Rb4SnS4 in P-43m
functional: LDA
ΔEf: -1.2 eV atom⁻¹

ordered Ta0.25Nb0.75N in No. 166, at a pressure of 4 GPa
functional: PBE
cell parameter a: 3.117 Å
cell parameter along the c axis: 30.41 Å
crystal density: 10.04 g cm⁻³
average nearest-neighbor distance ⟨dNN⟩: 2.192 Å
minimum distance from N to its nearest neighbors: 2.181 Å
longest N bond length in the first coordination shell: 2.225 Å

cristobalite-type BPO4 in No. 82, +1.6% biaxial strain parallel to (001), zero out-of-plane strain
functional: MACE-MPA-0+D3(BJ) (machine-learned potential)
strain energy: 1.622 meV per atom
average in-plane stress (tensile positive): 1.500 GPa

SbTe2, ultrathin sheet
functional: PBEsol
average nearest-neighbor distance ⟨dNN⟩: 2.966 Å
thickness between the outermost atoms: 3.693 Å
cell parameter a: 4.020 Å
mean distance d_avg of the 6 nearest atoms from the Sb site: 2.966 Å

FeZnTe2 in P-4m2
functional: PBEsol
remark: doubtful
D(E) averaged from about 0.4 eV below to about 0.4 eV above EF: 0.701 states/eV per atom

Nb2AsP in Cc, +1.6% biaxial strain in the (001) plane, other dimensions held
functional: r2SCAN
strain energy: 11.39 meV per atom
average in-plane stress (tensile positive): 6.792 GPa

GaAlO3 in No. 146, +2.25% (0001) biaxial strain
functional: PBE
electron effective mass m*: 0.30 m₀

Ga4As3Sb in Pmm2
functional: r2SCAN
remark: without LO-TO splitting
maximum zone-center phonon frequency (no LO-TO splitting): 266 cm^-1

ordered Hf0.5Zr0.5O2 in No. 14
functional: PBE
remark: doubtful: it includes the strain energy of another functional's geometry
relative energy vs. the P21 polymorph: 32.76 meV per atom

NiMoSi in No. 189, at a pressure of 3 GPa
functional: PBEsol
mean atomic volume: 13 Å^3/atom

ErNbMo2 in No. 10
functional: PBEsol
ΔEf: 0.3 eV atom⁻¹

Sr2TaSnO6 in No. 123
functional: SevenNet-0 (machine-learned potential)
remark: without LO-TO splitting
maximum zone-center phonon frequency (no LO-TO splitting): 613 cm^-1

SnGe7Si4 in No. 8
functional: PBE
cell parameter a: 15.07 Å
cell length b: 4.042 Å
cell parameter along the c axis: 9.657 Å
crystal density: 4.343 g cm⁻³
average nearest-neighbor distance ⟨dNN⟩: 2.439 Å
β (conventional cell): 105.9 degrees

Mg2TiSiO6 in R3
functional: r2SCAN
mean atomic volume: 9 Å^3/atom

CdI2-type SnSe2, +0.75% uniaxial strain parallel to [11-20]
functional: PBE+D3(BJ)
remark: without LO-TO splitting
maximum zone-center phonon frequency (no LO-TO splitting): 239 cm^-1

TiWAs2 in Imm2, +1% biaxial strain in the (010) plane
functional: PBEsol
remark: without LO-TO splitting
maximum zone-center phonon frequency (no LO-TO splitting): 332 cm^-1

ordered Ge0.25Si0.75O2 in No. 5, +1% biaxial strain parallel to (001), zero out-of-plane strain
functional: HSE06@PBE
theoretical band gap Eg: 6.5 eV

Sc2AlP3 in No. 187
functional: RPBE
theoretical band gap Eg: 0.0 eV

CrCoCl6 in R3
functional: LDA
maximum local spin moment: 2.606 Bohr magnetons

SnPtSe4, ultrathin sheet
functional: LDA
ionisation energy: 5.7 eV

CuO in No. 131
functional: r2SCAN
D(E) averaged from about 0.2 eV below to about 0.2 eV above EF: 0.542 states/eV per atom
mean magnitude of the group velocity on the Fermi surface: 3.042 10⁵ m/s

ZrSe2 in No. 141
functional: r2SCAN
mean atomic volume: 27 Å^3/atom

YGdV2O6 in P4/mmm, on the lattice of LaGdV2O6
functional: PBE
average nearest-neighbor distance ⟨dNN⟩: 2.091 Å
mean distance d_avg of the 12 nearest atoms from the Y site: 2.714 Å

In2AlP2As in No. 164
functional: LDA
crystal density: 5.674 g cm⁻³
average nearest-neighbor distance ⟨dNN⟩: 2.641 Å
cell parameter a: 3.760 Å
cell parameter along the c axis: 9.403 Å
mean distance d_avg of the 6 nearest atoms from the Al site: 2.548 Å

NbOCl3 in No. 136, -1.2% (001) biaxial strain
functional: r2SCAN+D3(BJ)
(001) out-of-plane strain: 0.081 %

BePr3PTe4 in P-43m
functional: PBEsol
density of states at the Fermi level: 3.447 states/eV per atom
electron spin polarization in an energy window around EF: 99.97 %
maximum local spin moment: 1.989 Bohr magnetons

Fe5BiO8 in No. 166
functional: PBE+U
maximum local spin moment: 4.150 Bohr magnetons

SiGe2N4 in P21/m, +2% biaxial strain in the (010) plane
functional: LDA
electron effective mass m*: 0.35 m₀

TiSSe, sheet, on the lattice of SnSSe
functional: PBE
average nearest-neighbor distance ⟨dNN⟩: 2.542 Å
thickness between the outermost atoms: 2.918 Å
mean distance d_avg of the 6 nearest atoms from the Ti site: 2.569 Å

Cu2In2SSe3 in No. 5
functional: PBEsol
remark: doubtful: it includes the strain energy of another functional's geometry
ΔEf: -0.4 eV atom⁻¹

LuGaAl2O6 in No. 12
functional: PBE+D3(BJ)
mean atomic volume: 12 Å^3/atom

ordered Hf0.5Zr0.5S2, ultrathin sheet, biaxially strained in plane by +6%
functional: r2SCAN
remark: doubtful
direction-averaged hole mass mh (harmonic mean): 1.125 m₀